DFT results

* Cu2InBS4 (I-4), electrons: r2SCAN + SOC Seebeck coefficient at 900 K and a carrier concentration of 1e+18 cm⁻³ -474 μV/K, Seebeck coefficient at 900 K and a carrier concentration of 1e+19 cm⁻³ -283 μV/K, Seebeck coefficient at 900 K and a carrier concentration of 1e+20 cm⁻³ -139 μV/K
* Cu1 K5 O2 Po1 (P4/mmm), temperature: 300 K: r2SCAN+rVV10 lattice contribution to the thermal conductivity parallel to a 1.8 W/mK, κL,b 1.8 W/mK, lattice thermal conductivity along the c axis 1.5 W/mK